We ran MACE-MPA-0 (machine-learned potential) on ordered HgSe<sub>0.8</sub>Te<sub>0.2</sub> [I-4m2] (-2% strain applied along the [001] axis) and found that its lowest ω<sub>opt</sub>(Γ) (< 0 if imaginary) is 20.75 cm-1. When fluorite-type PtIn<sub>2</sub> (under 2 GPa pressure) is calculated with SevenNet-0 (machine-learned potential), the lowest ω<sub>opt</sub>(Γ) (< 0 if imaginary) is 112.2 cm-1. We ran SevenNet-0 (machine-learned potential) on IrCo<sub>3</sub>GeSi<sub>3</sub> [Pm] and found that its lowest ω<sub>opt</sub>(Γ) (< 0 if imaginary) is 103.2 cm-1. When a freestanding sheet of ordered WSe<sub>0.5</sub>Te<sub>1.5</sub> (uniaxial strain ε<sub>yy</sub> = +0.75%, y in-plane and ⊥ shortest lattice vector) is calculated with Stillinger-Weber (force field), the lowest ω<sub>opt</sub>(Γ) (< 0 if imaginary) is 91.18 cm-1. When Zr<sub>2</sub>SiN<sub>4</sub> [Pm] is calculated with PET-OMAD-S (machine-learned potential), the lowest ω<sub>opt</sub>(Γ) (< 0 if imaginary) is -113.6 cm-1. We ran PET-OMat-S (machine-learned potential) on TiHfCN [P4/mmm] and found that its lowest ω<sub>opt</sub>(Γ) (< 0 if imaginary) is 224.8 cm-1. When ordered MoAs<sub>0.5</sub>P<sub>0.5</sub> [P-6m2] is calculated with PBEsol, the lowest ω<sub>opt</sub>(Γ) (< 0 if imaginary) is 193.5 cm-1. We ran GFN1-xTB (tight binding) on TaWMo<sub>2</sub>Se<sub>8</sub> [Pmm2] and found that its lowest ω<sub>opt</sub>(Γ) (< 0 if imaginary) is 16.98 cm-1. We ran GFN1-xTB (tight binding) on ordered Ge<sub>0.75</sub>Si<sub>0.25</sub> [C2/m] (under biaxial strain of +1.6% in the (100) plane, other dimensions fixed) and found that its lowest ω<sub>opt</sub>(Γ) (< 0 if imaginary) is 74.33 cm-1. We ran MACE-MPA-0 (machine-learned potential) on RuNiAl<sub>2</sub> [P4/mmm] (-0.8% isotropic strain within the (001) plane) and found that its lowest ω<sub>opt</sub>(Γ) (< 0 if imaginary) is 154.4 cm-1. When TiAl [P-6m2] (-3% biaxial strain in the (0001) plane) is calculated with PBEsol, the lowest ω<sub>opt</sub>(Γ) (< 0 if imaginary) is 178.6 cm-1. We ran PBE on SnPbSe<sub>2</sub> [R-3m] (-2.4% isotropic strain within the (10-10) plane) and found that its lowest ω<sub>opt</sub>(Γ) (< 0 if imaginary) is -28.00 cm-1.